Simulation summary

Within rev-vdW-DF2, C10H8As3O6V (C2) (remark: doubtful) is found to have a reciprocal of the direction-averaged inverse hole effective mass of 3.933 mₑ. Ga3Ir2Mg2 (C2/m) was studied in DFT (PBEsol), where its atomic volume equals 16.8 Å³/atom. MnPbBaO4 (Fmm2) (fixed BaCaMnO4 cell) was studied in DFT (PBEsol) (remark: doubtful: it relaxed to a cell whose proportions differ from the given one's by over 8%), where its electron effective mass equals 0.42 mₑ. Within PET-OMat-S (machine-learned potential), CrNbTi2C3 (Cm) is found to have a bulk modulus B_0 of 204 GPa. Co3U (R-3m) (biaxially strained by +3% in the (0001) plane) was studied in DFT (LDA), where its atomic volume equals 12.8 Å³/atom. TiZrHfTe6 (Cm) was studied in TPSS, where its average DOS within approximately ±0.2 eV of the Fermi level equals 0.341 states/eV per atom. Within PET-MAD-S 1.6 (machine-learned potential), SnCdCu2Te4 (Aem2) is found to have a bulk modulus B_0 of 44 GPa. Zn3Pb2Te5 (R3m) (under 3 GPa pressure) was studied in DFT (PBEsol), where its atomic volume equals 31.5 Å³/atom. Ca2LaAsO6 (P21/c) (on the lattice of Ca2LaSbO6) was studied in hybrid DFT (HSE06), where its theoretical smallest direct gap equals 4.865 eV. Within hybrid DFT (HSE06), Pb5CdS6 (P-3m1) (at 2 GPa) is found to have a theoretical smallest direct gap of 0.924 eV. AlAg4Sc5 (P4/mmm) was studied in r²SCAN+D3(BJ), where its average DOS within approximately ±0.2 eV of the Fermi level equals 0.652 states/eV per atom. Within PET-MAD-S 1.6 (machine-learned potential), Pb3Sn2Si3 (Amm2) (biaxially strained by +0.75% in the (001) plane) is found to have an atomic volume of 31.5 Å³/atom. Within DFT (PBEsol), a nanosheet of CdBr2 (uniaxial strain of -1% in the sheet plane, transverse to the shortest primitive vector) is found to have a wavenumber of the lowest-lying optical phonon at the Brillouin zone centre (negative if imaginary) of 74.97 cm^-1. Within DFT (PBEsol), IrHfSb (P-42m) is found to have a bulk modulus B_0 of 155 GPa. Within r²SCAN-L, AlPd2Y (P6_3/mmc) (biaxially strained by +2% in the (0001) plane) is found to have an average DOS within approximately ±0.2 eV of the Fermi level of 0.575 states/eV per atom and a mean biaxial stress (tension positive) of 3.526 GPa. MgCu5Sn (P4/mmm) was studied in rVV10 (remark: without LO-TO splitting), where its highest-frequency Γ mode without LO–TO splitting equals 310 cm^-1. FeV10 (C2/m) was studied in DFT (PBEsol), where its atomic volume equals 12.6 Å³/atom. In4Cu4Se7S (Imm2) (under uniaxial strain of -3.6% in the [010] direction) was studied in DFT (r2SCAN), where its longest In bond length in the first coordination shell equals 2.615 angstrom and its mean transverse strain ε_trans equals 1.170 %. Al4Cu2NiRh (Imm2) was studied in DFT (PBEsol), where its average DOS within approximately ±0.4 eV of the Fermi level equals 0.315 states/eV per atom. Within vdW-DF-C09, Mo11W (Immm) is found to have an average DOS within approximately ±0.4 eV of the Fermi level of 0.650 states/eV per atom. Within rSCAN, FeZnRbCsH6 (P3m1) is found to have an electron effective mass of 1.75 mₑ. YMg4Sr3 (P4/mmm) was studied in WC, where its C33 equals 38.15 GPa, its C44 equals 24.24 GPa, its isotropic Poisson ratio (VRH) equals 0.243, its longitudinal wave speed c_L in a polycrystal equals 4.079 km s⁻¹, its polycrystalline transverse sound velocity equals 2.377 km s⁻¹ and its θ_D from the mean sound velocity equals 245.6 K. As2S3 (P-1) (+2% biaxial strain in the (001) plane, other dimensions held) was studied in MACE-MPA-0+D3(BJ) (machine-learned potential), where its total energy per atom referenced to zero strain equals 3.263 meV atom⁻¹ and its mean biaxial stress (tension positive) equals 1.005 GPa. Within hybrid DFT (HSE06), IrTa7 (Im-3m) is found to have an average DOS within approximately ±0.2 eV of the Fermi level of 0.718 states/eV per atom.